Computed values

Q: What does PBE give for NaNbS2 (P63/mmc, no. 194)?
A: The lattice constant a is 3.418 Å, the lattice constant c is 14.26 Å, the density is 4.145 g/cm³, the mean distance to the nearest neighbour is 2.588 Å and the shortest distance between two atoms is 2.511 Å.
Experimentally, it has a = 3.336, c = 14.52 Å.